{"formula": "MgNi2H3", "sg": "Cmce", "xc": "HSE06", "density of states within about 0.4 eV of the Fermi level [states/eV per atom]": 0.127}
{"formula": "Ba3Pd3Cu", "sg": "C2/m", "xc": "PBEsol", "bulk modulus [GPa]": 37}
{"formula": "(1 0 0) CrCuAl surface", "sg": "P4/nmm", "case": "8.8 Å thick film", "xc": "PBEsol", "work function [eV]": 4.18}
{"formula": "Sr2LuBiO6", "sg": "C2/m", "case": "Ca substituting for Lu, 1 in 4", "xc": "r²SCAN", "computed widest gap near the Fermi level [eV]": 2.575, "computed gap between filled and empty levels [eV]": 0.000}
{"formula": "(11-20) wurtzite CdO surface", "case": "5.4 Å thick film", "xc": "PBEsol", "mean distance to the nearest neighbour [Å]": 2.129, "distance between the film's outermost nuclei [Å]": 3.687, "shortest distance between two atoms [Å]": 2.101}
{"formula": "(0 1 0) SrS3 surface", "sg": "Aea2", "case": "12.1 Å thick film", "xc": "v2-sregTM", "electron affinity [eV]": 3.58}
{"formula": "CaCuO2", "sg": "P4/mmm", "case": "point defect P(O), 1 in every 16 substituted", "xc": "BEEF-vdW", "density of states within about 0.4 eV of the Fermi level [states/eV per atom]": 0.294}
{"formula": "Sr6PdZn", "sg": "P-31c", "case": "point defect Ni(Pd), 1 in every 4 substituted", "xc": "r²SCAN", "density of states within about 0.4 eV of the Fermi level [states/eV per atom]": 0.885}
{"formula": "NiCuTe", "case": "(001) film, thickness ≈ 12 Å, indices referred to the ordered cell, Mn substituted for the outermost Cu", "xc": "r²SCAN", "computed band gap [eV]": 0.00}
{"formula": "(0 1 0) ordered Cd0.5Zn0.5O surface", "sg": "Pna2_1", "case": "3.4 Å thick film", "xc": "r²SCAN", "computed band gap [eV]": 2.23}
{"formula": "Na2LiScCl6", "sg": "R3", "xc": "LDA", "computed widest gap near the Fermi level [eV]": 3.855, "computed gap between filled and empty levels [eV]": 3.855}
{"formula": "Cr2Ag2SbS6", "sg": "C2/m", "xc": "PBEsol+DMFT", "largest lasting moment of a d shell in the paramagnet [μB]": 2.923, "largest instantaneous moment of a d shell [μB]": 3.176}